DFT results

Within PET-OMAD-S (machine-learned potential), Zn4C3 (space group R-3m) is found to have a volume per atom of 12 Å³ per atom. Within SevenNet-0 (machine-learned potential), Nb6PbGe (space group P-6m2) is found to have a ΔEf of 0.0 eV atom⁻¹. AlInN2 (space group Cm) ((001) in-plane biaxial strain of -0.75%) was studied in PET-MAD-S 1.6 (machine-learned potential), where its volume per atom equals 13 Å³ per atom. TlFeHf2F11 (space group C2/m) was studied in PBE+U, where its ΔEf equals -3.6 eV atom⁻¹. fcc nickel was studied in LDA, where its mean density of states in a window of roughly ±0.2 eV centred on EF equals 1.600 states/eV per atom, its mean Fermi speed equals 2.968 10⁵ m/s, its spin polarisation near the Fermi level equals -79.55 %, its Voigt–Reuss–Hill shear modulus equals 114.7 GPa, its aggregate Young's modulus Y (VRH) equals 299.9 GPa and its C11 equals 354.3 GPa. When Ni (Fm-3m) is measured, the shear modulus is 76 GPa (electroformed), the Young's modulus is 215 GPa (fcc) and the C11 is 246.5 GPa (fcc). cubic perovskite lead metastannate was studied in MACE-MPA-0 (machine-learned potential), where its bulk modulus K equals 148 GPa. Within GGA-PBE, a 2D sheet of indium oxychloride (biaxially strained in plane by -1.2%) is found to have an elastic strain energy of 2.834 meV per atom and a mean normal membrane stress (tension positive) of -1.466 N/m. SnReS2Se2 (space group P3m1) was studied in rev-vdW-DF2, where its mean density of states in a window of roughly ±0.2 eV centred on EF equals 0.509 states/eV per atom. MnNiAl2 (space group P4/mmm) was studied in r²SCAN, where its mean density of states in a window of roughly ±0.2 eV centred on EF equals 0.547 states/eV per atom, its mean Fermi speed equals 4.669 10⁵ m/s, its spin polarisation near the Fermi level equals -8.66 % and its largest atomic spin magnetic moment equals 2.689 Bohr magnetons. Within GGA-PBEsol, Ta2NbWC3 (space group R3m) (at p = 10 GPa) is found to have a mean density of states in a window of roughly ±0.2 eV centred on EF of 0.209 states/eV per atom. Within GGA-PBE, In2NAs (space group R3m) (+3% biaxial strain in the (11-20) plane, other dimensions held) is found to have a mean nearest-neighbour distance of 2.355 Å, a minimum first-shell distance around N of 2.217 Å and a maximum first-shell N–neighbour separation r_max of 2.423 Å. Within HSE06, InGa3TeSe3 (space group P3m1) is found to have a computed minimum vertical band gap of 0.603 eV. Within SevenNet-0 (machine-learned potential), BaPb2Ti3O9 (space group Cmmm) is found to have a lowest zone-centre optic mode frequency (negative when imaginary) of -194.0 1/cm. Within LDA, Ge2SSe (space group R-3m) is found to have a Voigt–Reuss–Hill shear modulus of 52.72 GPa, an aggregate Young's modulus Y (VRH) of 127.4 GPa, a C11 of 139.6 GPa, a C12 of 29.20 GPa, a C13 of 49.93 GPa and a C33 of 116.6 GPa. Co3PdB2 (space group Fmm2) (FM) was studied in r²SCAN, where its magnetic moment per atom equals 0.7 μ_B/atom. Within MACE-MPA-0 (machine-learned potential), Pb4S2SeTe (space group I-4m2) is found to have a volume per atom of 30 Å³ per atom.